First-principles data

crystal & space group & theory & result \\
\hline
LuNi$_2$Si$_2$ (lutetium nickel silicide) & I4/mmm & vdW-DF-cx & calculated bandgap energy 0.00 eV \\
Ba$_2$RuN$_2$ (barium ruthenium nitride) & I4/mmm & r2SCAN & mean atomic volume 22.7 Å^3/atom \\